When the gas-phase reaction Zr(NMe2)2(OH)2 → Zr(NMe2)2(OH) + OH is calculated with CCSD(T)//PBE0-D3(BJ) (remark: not checked against measurements), the bond strength as the dissociation enthalpy at T = 298 K is 521.1 kJ mol⁻¹.